First-principles data

Compound, Case, Functional, Remark, Result
GaN, "pair made of Cd replacing Ga and Ge replacing Ga (Cd_{Ga}–Ge_{Ga}), charge +1, spin 1/2, about C1 symmetry, nucleus: Ga with 4 N at 1.93 to 1.95 Å, 1.95 Å from the atom with the most spin, the lower in isotropic coupling's size of 2 such", DD-PBE0 on HSE06 geometries, -, nuclear quadrupole coupling constant (NQCC) of gallium-69 14.1 MHz; ∫(ρ↑ − ρ↓) dV over the atom's Voronoi cell -0.006 electrons
β-Ga₂O₃, "pair made of F replacing O and Li replacing Ga (F_{O}–Li_{Ga}), charge 0, spin 1/2, on the Ga site with 4 O at a mean 1.84 Å and the O site with 3 Ga at a mean 1.91 Å, about C1 symmetry, nucleus: Ga with 4 O at 1.82 to 1.89 Å, 1.89 Å from the atom with the most spin", DD-PBE0 on HSE06 geometries, "the sign means little, as η is near 1", nuclear quadrupole coupling constant (NQCC) of gallium-69 -24.2 MHz